Simulation summary

According to HSEsol, a (001)-oriented film of Sc₆Ag₅Sn (approximately 7 Å thick, {110} in cubic notation) has a density of states within about 0.2 eV of the Fermi level of 0.684 states/eV per atom.
According to r²SCAN, Si substituting for B (site 4 of 4) in AlB2P3 (P3m1) (25% Si) has a lattice constant a of 3.443 Å, a lattice constant c of 17.96 Å, a mean distance from the doped site to its 4 nearest neighbours of 2.234 Å and a change in volume per atom of 6.872 %.
According to HSE, the (100) surface of YNbSi (P4/nmm) (11.9 Å film) has a computed band gap of 0.0 eV.
According to r²SCAN, Cu substituting for Fe (site 2 of 2) in Mn3Fe4 (R3) (1 in 20) (remark: doubtful) has a density of states within about 0.4 eV of the Fermi level of 0.754 states/eV per atom, a spin polarisation near the Fermi level of -40.67 %, a net spin moment of the cell of 82.15 μB and a largest spin moment on one atom of 3.749 μB.
According to PET-OMat-S (machine-learned potential), Zr8Rh (I4/mmm) has a volume of 22 Å³ per atom.
At the LDA level, Ti2NSb (P63/mmc) (remark: doubtful: it includes the strain energy of another functional's geometry) shows an energy of formation of -1.4 eV per atom.
At the r²SCAN level, a neutral vacancy on the barium sublattice (V_Ba) in Na₃Ba₃PBi₂ (P31m) (27-atom supercell) shows a mean outward shift of the defect site's first shell of neighbours of -0.073 Å and a largest shift of a host atom of 0.421 Å.
According to SCAN+rVV10, an ultrathin sheet of Hf₃TiBi₄ (Pmmn) (2 ML) (remark: doubtful) has a density of states within about 0.2 eV of the Fermi level of 0.584 states/eV per atom.